Simulation summary

Task: estimate the r2SCAN+D3(BJ)-ATM result for Sc2InAl2GaN6 in Pm.
Answer: formation energy -1.2 eV/atom